Simulation summary

[r²SCAN] TaIrCoNi (I-4m2): electronic density of states near the Fermi level (within about 0.2 eV) = 0.689 states/eV per atom, average vF = 3.063 10⁵ m/s, degree of spin polarisation around EF = -38.16 %, largest local magnetic moment (spin contribution) = 1.621 μB
[r²SCAN] CsRbTe (F-43m): computed lowest direct bandgap = 2.519 eV